{"compound": "M'-YTaO4", "space_group": "P2/c", "method": "r2SCAN", "surface oxygen vacancy formation energy [eV]": 6.43}
{"compound": "Sc3AuN(310) slab", "space_group": "Pm-3m", "method": "r2SCAN", "specific surface energy [J/m^2]": 1.60}
{"compound": "La3Ni4Al7(20-1) slab", "space_group": "C2/m", "system": "ISPIN = 1", "method": "r2SCAN+rVV10", "specific surface energy [J/m^2]": 1.38}
{"compound": "LuAl3C3", "space_group": "P63/mmc", "system": "(11-20) surface", "method": "the study of adsorption in HSE06+D4 (starting from r2SCAN's structures)", "energy change on hydrogen adsorption using the HSE06 hybrid functional with Grimme's D4 dispersion [eV]": -1.12}
{"compound": "Li2O", "space_group": "Fm-3m", "method": "DD-RSH-CAM", "computed bandgap difference (lowest direct − fundamental, DD-RSH-CAM) [eV]": 0.43}
{"compound": "Tl2PbZrSe4(100) slab", "space_group": "C2/c", "method": "r2SCAN", "ionisation energy [eV]": 4.21}
{"compound": "Sc2Ti2O7", "space_group": "C2/m", "method": "r2SCAN+U", "V/N [Å^3/atom]": 13.1}
{"compound": "Sc3AsS2", "space_group": "Immm", "method": "r2SCAN", "mass per unit volume [g/cc]": 4.06, "decomposition energy ΔEd (compound minus competing phases) [meV atom⁻¹]": 6, "E_coh [eV atom⁻¹]": 5.42, "DOS at the Fermi level [per eV per atom]": 0.46}
{"compound": "Hf4AuC2N(0001) slab", "space_group": "R-3m", "method": "PBEsol", "specific surface energy [J/m^2]": 1.83}
{"compound": "FeIrAl2", "space_group": "P4/mmm", "method": "r2SCAN", "computed energy gap [eV]": 0.00}
{"compound": "Sc3Mg3In2", "space_group": "R3m", "method": "r2SCAN+rVV10", "V/N [Å^3/atom]": 21.9}
{"compound": "BiGaO3", "space_group": "R3c", "method": "r2SCAN", "mass per unit volume [g/cc]": 8.92, "decomposition energy ΔEd (compound minus competing phases) [meV atom⁻¹]": 48, "E_coh [eV atom⁻¹]": 4.35}
{"compound": "IrV3O9", "space_group": "C2/c", "method": "r2SCAN+U", "ΔEf [eV atom⁻¹]": -2.03}
{"compound": "Re2RhPt8", "space_group": "C2/m", "system": "interstitial N", "method": "r2SCAN", "single-atom nitrogen binding energy in the host [eV]": -2.08, "lattice volume expansion due to a single nitrogen interstitial [Å³]": 11.3, "M_tot(host cell + one N atom) − M_tot(host cell) [μB]": 0.00}
{"compound": "LiMnAsO4", "space_group": "Pnma", "system": "(101) surface", "method": "r2SCAN+U", "remark": "may be polar", "specific surface energy [J/m^2]": 1.28}
{"compound": "KTlSnSe5", "space_group": "I4/mcm", "method": "r2SCAN+rVV10", "computed energy gap [eV]": 0.74}